First-principles data

Formula & Case & Theory & Remark & Result \\
\hline
underdense amorphous InGaZnO4 of density 5.24 g/cm³ & O atom (bonded to 2 In and 2 Zn; 3.52 Å from the defect) at an O vacancy (charge +2; the missing O was bonded to 1 In, 2 Ga and 1 Zn; nearest metals Ga at 1.9 Å, Ga at 2.0 Å, Zn at 2.1 Å, In at 2.5 Å and Zn at 3.7 Å) & r2SCAN meta-GGA & not checked against measurements; a learned potential made the glass; includes a lasting rearrangement of the glass; without the cell's charged background, about 0.2 eV higher per unit of positive charge; with the core hole its sign may differ & initial-state O 1s core-level binding energy shift relative to the O average in the defect-free film 0.32 eV; defect-induced initial-state shift in the O 1s binding energy of the same atom 0.21 eV \\
amorphous 1:2:1 indium-gallium-zinc oxide & O atom (bonded to 1 In, 1 Ga and 1 Zn; 3.82 Å from the defect) at interstitial H (charge +1; as a hydroxyl; nearest metals Zn at 2.3 Å, Ga at 2.5 Å, In at 2.7 Å, Zn at 2.8 Å and Ga at 3.0 Å) & r2SCAN meta-GGA & not checked against measurements; a learned potential made the glass; includes a lasting rearrangement of the glass; without the cell's charged background, about 0.2 eV higher per unit of positive charge; with the core hole its sign may differ & initial-state O 1s core-level binding energy shift relative to the O average in the defect-free film -0.33 eV; defect-induced initial-state shift in the O 1s binding energy of the same atom -0.01 eV \\
amorphous GaZnO_x (Ga/Zn = 2/1) & O atom (bonded to 2 Ga and 1 Zn; to 2 Ga and 2 Zn without the defect; 2.88 Å from the defect) at an O vacancy holding one H (charge +1; as H on metal; the missing O was bonded to 2 Ga and 1 Zn; nearest metals Ga at 1.8 Å, Zn at 2.2 Å, Ga at 2.8 Å, Ga at 3.1 Å and Ga at 3.3 Å) & r2SCAN meta-GGA & not checked against measurements; a learned potential made the glass; without the cell's charged background, about 0.2 eV higher per unit of positive charge; with the core hole its sign may differ & initial-state O 1s core-level binding energy shift relative to the O average in the defect-free film -0.14 eV; defect-induced initial-state shift in the O 1s binding energy of the same atom -0.06 eV \\
amorphous Ga2O3 & O atom (bonded to 3 Ga; 2.73 Å from the defect) at an O vacancy holding one H (charge +1; as H on metal; the missing O was bonded to 3 Ga; nearest metals Ga at 1.7 Å, Ga at 1.9 Å, Ga at 2.5 Å, Ga at 3.1 Å and Ga at 3.5 Å) & r2SCAN meta-GGA & not checked against measurements; a learned potential made the glass; without the cell's charged background, about 0.2 eV higher per unit of positive charge; with the core hole its sign may differ & initial-state O 1s core-level binding energy shift relative to the O average in the defect-free film 0.01 eV; defect-induced initial-state shift in the O 1s binding energy of the same atom 0.17 eV \\
amorphous InGaO_x (In/Ga = 1/2) & O atom (of a hydroxyl; neighbours In at 2.11 Å (which has 6 O), In at 2.24 Å (5 O); H at 0.976 Å; 0.98 Å from the defect) at interstitial H (charge -1; as a hydroxyl; nearest metals In at 2.6 Å, In at 2.7 Å, Ga at 2.9 Å, Ga at 3.0 Å and Ga at 3.2 Å) & r2SCAN meta-GGA & not checked against measurements; a learned potential made the glass; metals trap two of the electrons, and in HSE06 such forms are almost never as stable as charge +1; includes a lasting rearrangement of the glass; without the cell's charged background, about 0.2 eV higher per unit of positive charge; with the core hole its sign may differ & initial-state O 1s core-level binding energy shift relative to the O average in the defect-free film -0.12 eV; defect-induced initial-state shift in the O 1s binding energy of the same atom 0.26 eV \\
amorphous InZnO_x (In/Zn = 1/1) & O atom (bonded to 2 In and 2 Zn; 3.23 Å from the defect) at an O vacancy (charge 0; the missing O was bonded to 3 In and 1 Zn; nearest metals Zn at 1.8 Å, In at 2.0 Å, In at 2.5 Å, In at 2.7 Å and Zn at 2.8 Å) & r2SCAN meta-GGA & not checked against measurements; a learned potential made the glass; with the core hole its sign may differ & initial-state O 1s core-level binding energy shift relative to the O average in the defect-free film 0.06 eV; defect-induced initial-state shift in the O 1s binding energy of the same atom 0.10 eV \\
amorphous In-Ga-Zn oxide (In:Ga:Zn = 2:2:1) & O atom (neighbours Ga at 1.89 Å (which has 4 O), In at 2.12 Å (6 O), In at 2.31 Å (5 O)), defect-free, quenched sample 1 & r2SCAN meta-GGA & not checked against measurements; a learned potential made the glass & initial-state O 1s core-level binding energy shift relative to the O average in the defect-free film 0.52 eV \\
amorphous InGaO_x (In/Ga = 1/1) & O atom (bonded to 2 In and 1 Ga; 3.00 Å from the defect) at interstitial H (charge -1; as a hydroxyl; nearest metals Ga at 2.5 Å, Ga at 2.5 Å, Ga at 2.5 Å, In at 2.5 Å and Ga at 3.1 Å) & r2SCAN meta-GGA & not checked against measurements; a learned potential made the glass; metals trap two of the electrons, and in HSE06 such forms are almost never as stable as charge +1; includes a lasting rearrangement of the glass; without the cell's charged background, about 0.2 eV higher per unit of positive charge; with the core hole its sign may differ & initial-state O 1s core-level binding energy shift relative to the O average in the defect-free film -0.49 eV; defect-induced initial-state shift in the O 1s binding energy of the same atom -0.05 eV \\
amorphous 3:1:1 indium-gallium-zinc oxide & O atom (bonded to 3 In; 3.23 Å from the defect) at an O vacancy holding one H (charge -1; as H on metal; the missing O was bonded to 3 In and 1 Ga; nearest metals Ga at 1.7 Å, In at 2.4 Å, In at 2.6 Å, In at 2.9 Å and In at 3.4 Å) & r2SCAN meta-GGA & not checked against measurements; a learned potential made the glass; it may ionize in a larger cell; metals trap two of the electrons, and in HSE06 such forms are almost never as stable as charge +1; includes a lasting rearrangement of the glass; without the cell's charged background, about 0.2 eV higher per unit of positive charge; with the core hole its sign may differ & initial-state O 1s core-level binding energy shift relative to the O average in the defect-free film -0.30 eV; defect-induced initial-state shift in the O 1s binding energy of the same atom 0.13 eV \\
amorphous 1:3:2 indium-gallium-zinc oxide & O atom (bonded to 1 Ga and 3 Zn; 3.13 Å from the defect) at an O vacancy (charge +2; the missing O was bonded to 1 In, 1 Ga and 2 Zn; nearest metals In at 2.4 Å, Zn at 2.5 Å, Zn at 2.8 Å, Ga at 3.0 Å and Ga at 3.3 Å) & r2SCAN meta-GGA & not checked against measurements; a learned potential made the glass; without the cell's charged background, about 0.2 eV higher per unit of positive charge; with the core hole its sign may differ & initial-state O 1s core-level binding energy shift relative to the O average in the defect-free film 0.51 eV; defect-induced initial-state shift in the O 1s binding energy of the same atom 0.18 eV \\
amorphous 4:1:1 indium-gallium-zinc oxide & O atom (bonded to 2 In and 2 Zn; 3.13 Å from the defect) at an O vacancy (charge 0; the missing O was bonded to 3 In and 1 Zn; nearest metals In at 1.7 Å, In at 2.1 Å, Zn at 2.3 Å, In at 2.4 Å and Zn at 3.3 Å) & r2SCAN meta-GGA & not checked against measurements; a learned potential made the glass; it may ionize in a larger cell; with the core hole its sign may differ & initial-state O 1s core-level binding energy shift relative to the O average in the defect-free film -0.26 eV; defect-induced initial-state shift in the O 1s binding energy of the same atom 0.18 eV \\
amorphous In-Ga-Zn oxide (In:Ga:Zn = 1:3:6) & O atom (bonded to 1 In and 2 Zn; 3.28 Å from the defect) at an O vacancy holding one H (charge +1; as H on metal; the missing O was bonded to 1 In, 2 Ga and 1 Zn; nearest metals Ga at 1.8 Å, Zn at 1.9 Å, In at 2.6 Å, Ga at 2.9 Å and Ga at 3.3 Å) & r2SCAN meta-GGA & not checked against measurements; a learned potential made the glass; includes a lasting rearrangement of the glass; without the cell's charged background, about 0.2 eV higher per unit of positive charge; with the core hole its sign may differ & initial-state O 1s core-level binding energy shift relative to the O average in the defect-free film -0.42 eV; defect-induced initial-state shift in the O 1s binding energy of the same atom 0.02 eV \\
amorphous 1:1:4 indium-gallium-zinc oxide & O atom (bonded to 4 Zn; to 3 Zn without the defect; 3.21 Å from the defect) at interstitial H (charge -1; as a hydroxyl; nearest metals In at 2.5 Å, Zn at 2.7 Å, Zn at 2.7 Å, Zn at 2.7 Å and Zn at 2.7 Å) & r2SCAN meta-GGA & not checked against measurements; a learned potential made the glass; metals trap two of the electrons, and in HSE06 such forms are almost never as stable as charge +1; includes a lasting rearrangement of the glass; without the cell's charged background, about 0.2 eV higher per unit of positive charge; with the core hole its sign may differ & initial-state O 1s core-level binding energy shift relative to the O average in the defect-free film -0.58 eV; defect-induced initial-state shift in the O 1s binding energy of the same atom -0.07 eV \\
amorphous InZnO_x (In/Zn = 1/2) & O atom (neighbours Zn at 1.99 Å (which has 4 O), In at 2.14 Å (6 O), In at 2.17 Å (6 O), In at 2.17 Å (5 O)), defect-free, quenched sample 1 & r2SCAN meta-GGA & not checked against measurements; a learned potential made the glass & initial-state O 1s core-level binding energy shift relative to the O average in the defect-free film 0.19 eV \\
amorphous 5:1:3 indium-gallium-zinc oxide & O atom (of a hydroxyl; neighbours In at 2.18 Å (which has 6 O), Zn at 2.20 Å (6 O), In at 2.25 Å (6 O); H at 0.978 Å; 0.98 Å from the defect) at interstitial H (charge +1; as a hydroxyl; nearest metals In at 2.6 Å, Zn at 2.6 Å, In at 2.6 Å, In at 2.6 Å and In at 2.7 Å) & r2SCAN meta-GGA & not checked against measurements; a learned potential made the glass; without the cell's charged background, about 0.2 eV higher per unit of positive charge; with the core hole its sign may differ & initial-state O 1s core-level binding energy shift relative to the O average in the defect-free film 0.84 eV; defect-induced initial-state shift in the O 1s binding energy of the same atom 1.70 eV \\
amorphous In-Ga-Zn oxide (In:Ga:Zn = 2:1:2) & O atom (bonded to 3 In; 3.03 Å from the defect) at an O vacancy (charge +2; the missing O was bonded to 2 In and 1 Zn; nearest metals In at 2.1 Å, In at 2.4 Å, Zn at 2.7 Å, Ga at 3.1 Å and Zn at 3.4 Å) & r2SCAN meta-GGA & not checked against measurements; a learned potential made the glass; without the cell's charged background, about 0.2 eV higher per unit of positive charge; with the core hole its sign may differ & initial-state O 1s core-level binding energy shift relative to the O average in the defect-free film 0.12 eV; defect-induced initial-state shift in the O 1s binding energy of the same atom 0.50 eV \\
amorphous 1:1:2 indium-gallium-zinc oxide & O atom (bonded to 2 Ga and 1 Zn; 3.44 Å from the defect) at an O vacancy (charge 0; the missing O was bonded to 1 In, 1 Ga and 2 Zn; nearest metals Zn at 1.8 Å, Ga at 2.1 Å, In at 2.5 Å, Zn at 2.6 Å and Zn at 2.9 Å) & r2SCAN meta-GGA & not checked against measurements; a learned potential made the glass; with the core hole its sign may differ & initial-state O 1s core-level binding energy shift relative to the O average in the defect-free film 0.30 eV; defect-induced initial-state shift in the O 1s binding energy of the same atom 0.06 eV \\
amorphous In-Ga-Zn oxide (In:Ga:Zn = 2:1:1) & O atom (of a hydroxyl; neighbours Ga at 1.93 Å (which has 4 O), Zn at 2.01 Å (5 O), In at 2.30 Å (6 O); H at 0.974 Å; 0.97 Å from the defect) at interstitial H (charge -1; as a hydroxyl; nearest metals Ga at 2.3 Å, Zn at 2.5 Å, In at 2.7 Å, In at 2.8 Å and Zn at 2.8 Å) & r2SCAN meta-GGA & not checked against measurements; a learned potential made the glass; it may ionize in a larger cell; metals trap two of the electrons, and in HSE06 such forms are almost never as stable as charge +1; includes a lasting rearrangement of the glass; without the cell's charged background, about 0.2 eV higher per unit of positive charge; with the core hole its sign may differ & initial-state O 1s core-level binding energy shift relative to the O average in the defect-free film 1.68 eV; defect-induced initial-state shift in the O 1s binding energy of the same atom 2.06 eV \\
In2O3 with an amorphous structure & O atom (bonded to 4 In; to 3 In without the defect; 2.99 Å from the defect) at interstitial H (charge -1; as a hydroxyl; nearest metals In at 2.6 Å, In at 2.7 Å, In at 2.7 Å, In at 3.2 Å and In at 3.2 Å) & r2SCAN meta-GGA & not checked against measurements; a learned potential made the glass; it may ionize in a larger cell; metals trap two of the electrons, and in HSE06 such forms are almost never as stable as charge +1; includes a lasting rearrangement of the glass; without the cell's charged background, about 0.2 eV higher per unit of positive charge; with the core hole its sign may differ & initial-state O 1s core-level binding energy shift relative to the O average in the defect-free film -0.01 eV; defect-induced initial-state shift in the O 1s binding energy of the same atom 0.14 eV \\
amorphous Ga-Zn oxide (Ga:Zn = 5:1) & O atom (bonded to 2 Ga and 1 Zn; 3.11 Å from the defect) at interstitial H (charge +1; as a hydroxyl; nearest metals Ga at 2.3 Å, Ga at 2.4 Å, Zn at 2.4 Å, Ga at 2.7 Å and Ga at 2.8 Å) & r2SCAN meta-GGA & not checked against measurements; a learned potential made the glass; without the cell's charged background, about 0.2 eV higher per unit of positive charge; with the core hole its sign may differ & initial-state O 1s core-level binding energy shift relative to the O average in the defect-free film -0.20 eV; defect-induced initial-state shift in the O 1s binding energy of the same atom -0.02 eV \\
amorphous In-Zn oxide (In:Zn = 1:3) & O atom (bonded to 2 In and 2 Zn; 3.14 Å from the defect) at interstitial H (charge +1; as a hydroxyl; nearest metals Zn at 2.5 Å, Zn at 2.5 Å, Zn at 2.6 Å, Zn at 2.6 Å and Zn at 2.6 Å) & r2SCAN meta-GGA & not checked against measurements; a learned potential made the glass; includes a lasting rearrangement of the glass; without the cell's charged background, about 0.2 eV higher per unit of positive charge; with the core hole its sign may differ & initial-state O 1s core-level binding energy shift relative to the O average in the defect-free film 0.47 eV; defect-induced initial-state shift in the O 1s binding energy of the same atom -0.01 eV \\
amorphous In-Ga-Zn oxide (In:Ga:Zn = 2:3:1) & O atom (bonded to 2 In and 2 Ga; 3.76 Å from the defect) at interstitial H (charge -1; as H on metal; nearest metals In at 1.8 Å, In at 2.1 Å, Ga at 2.9 Å, In at 3.0 Å and Ga at 3.4 Å) & r2SCAN meta-GGA & not checked against measurements; a learned potential made the glass; usually not the lowest form at this charge; without the cell's charged background, about 0.2 eV higher per unit of positive charge; with the core hole its sign may differ & initial-state O 1s core-level binding energy shift relative to the O average in the defect-free film -0.30 eV; defect-induced initial-state shift in the O 1s binding energy of the same atom -0.31 eV \\
amorphous In-Ga-Zn oxide (In:Ga:Zn = 5:1:6) & O atom (bonded to 3 In and 1 Zn; 3.49 Å from the defect) at an O vacancy holding two H (charge 0; as two H on metals; the missing O was bonded to 1 In, 1 Ga and 1 Zn; nearest metals Zn at 1.9 Å, Ga at 1.9 Å, In at 2.3 Å, Zn at 3.4 Å and Zn at 3.5 Å) & r2SCAN meta-GGA & not checked against measurements; a learned potential made the glass; with the core hole its sign may differ & initial-state O 1s core-level binding energy shift relative to the O average in the defect-free film -0.13 eV; defect-induced initial-state shift in the O 1s binding energy of the same atom -0.01 eV \\